First-principles data

## LiPdH [P4/mmm]
DFT (r2SCAN) results
shear modulus: 41 GPa
Young's modulus: 108 GPa

## Bi4PdTe3 [R3m]
r2SCAN+rVV10 results
shear modulus: 21 GPa
Young's modulus: 54 GPa

## InSbSi2Te6 [R3]
r2SCAN+rVV10 results
shear modulus: 14 GPa
Young's modulus: 36 GPa

## Se4SrTiTl2 [P2_12_12]
r2SCAN+rVV10 results
shear modulus: 10 GPa
Young's modulus: 28 GPa